DFT results

monoclinic NH₄Ni(HCO₂)Cl₂ (#15)
functional: HSE06
computed E_gap: 4.34 eV

orthorhombic CsF₆LiTi (#60)
functional: HSE06
computed E_gap: 7.14 eV

monoclinic IrLaO₄ (#14)
functional: HSE06
computed E_gap: 0.00 eV

tetragonal BaCa₃Mg₂ (#123)
functional: r2SCAN
computed E_gap: 0.00 eV

La5Ta2O12 (C2/m)
functional: HSE06
computed E_gap: 1.67 eV

tetragonal Al₃Au₄Ca₂In (#115)
functional: r2SCAN
computed E_gap: 0.00 eV

monoclinic K₂MgNp₃O₁₂ (#12)
functional: r2SCAN
computed E_gap: 0.64 eV

monoclinic HfK₂Pu₂Se₆ (#12)
functional: HSE06
computed E_gap: 2.20 eV